Simulation summary

CdI2-type cobalt ditelluride by GGA-PBE (remark: doubtful: it includes the strain energy of another functional's geometry) => formation enthalpy -0.19 eV per atom; vs experiment: CoTe2 (Pnnm): formation enthalpy = -19.5 kcal/mol (measured at 603-723 K, corrected to 298 K with estimated heat capacity change, emf cell)
Ge₂SbBiSe₅, free-standing 2D crystal by rev-vdW-DF2 => formation enthalpy -0.26 eV per atom